Calculated properties

According to r2SCAN + spin-orbit coupling, Mo2TlCs3O8 [P-3m1, #164] has a valence-band spin splitting of 0.00 meV, a spin-splitting parameter α of the valence band of 0.00 eV Å, a conduction band spin-splitting energy of 0.00 meV and a spin-splitting strength α in the conduction band of 0.00 eV Å.